Calculated properties

Fe6InSi (R-3m) by r2SCAN+rVV10 => DOS within ~0.2 eV of E_F 0.574 states/eV per atom, spin polarization P close to the Fermi level -42.05 %, highest spin magnetic moment among all atomic sites 2.675 μ_B